Task: estimate the PET-OMat-S (machine-learned potential) result for ScBi2GaO6 (R3, No. 146).
Answer: min. optical phonon freq. at Γ (imag. as negative) 80.79 cm⁻¹